MACE-MPA-0 (machine-learned potential) gives CdHgGe2P3As [P1, no. 1] a V/N of 23.8 Å³ per atom. r2SCAN gives Pt5NiPdSi2 [I-4m2, no. 119] a V/N of 15.8 Å³ per atom. MACE-MPA-0 (machine-learned potential) gives TiV2Cr [Immm] a V/N of 13.7 Å³ per atom. PET-OMat-S (machine-learned potential) gives MnNi7 [P-6m2, no. 187] a V/N of 11.1 Å³ per atom. PBEsol gives Fe3AlGe2 [P6/mmm, no. 191] a V/N of 13.9 Å³ per atom. PBEsol predicts that LaYO3 [R-3] (at 6 GPa) has a V/N of 14.9 Å³ per atom. PBEsol predicts that Mo2InC [R3m, no. 160] has a V/N of 14.3 Å³ per atom. SOGGA predicts that Cu6Sn [R-3m, no. 166] (+2.25% (10-10) biaxial strain) has a V/N of 12.8 Å³ per atom.